Calculated properties

formula	space group	system	functional	result	experimental value
Al6Ag2CoRu	P3m1, trigonal	-	PBEsol	volume per atom 15.7 A^3/atom	-
Sc6AsN5	P31m, trigonal	biaxial ε∥ = +0.5%, (0001) plane	SOGGA	calculated band gap Eg 1.76 eV	-
Rb4TaNb3N8	P-4	-	r2SCAN	volume per atom 19.6 A^3/atom	-
CdS	P63mc, hexagonal	-	PBEsol+D3	directionally averaged hole effective mass (harmonic mean) 0.297 m_0	CdS (phase not stated): hole mass 0.8 m_e (weighted average)
TiSc2O5	Cmcm, orthorhombic	+2.4% biaxial (001) strain at constant perpendicular cell length	PBEsol	energy relative to the unstrained structure 16.74 meV per atom; average in-plane stress (tensile positive) 8.871 GPa	-
TiMnFePt	F-43m	+1.5% biaxial strain in the (001) plane	PBEsol	calculated density 10.85 g/cm3; average nearest-neighbour interatomic distance 2.601 Å; d_min(Pt–first shell) 2.601 Å; longest Pt bond length in the first coordination shell 2.601 Å; out-of-plane strain ε⊥ for the (001) orientation -2.013 %	-
CuGeF4	C2/c	at 3 GPa	HSE06	calculated band gap Eg 3.04 eV	-
Al3Zn2AuY3	P-62m, hexagonal	-	PBEsol	electronic density of states near the Fermi level (within about 0.2 eV) 0.475 states/eV per atom	-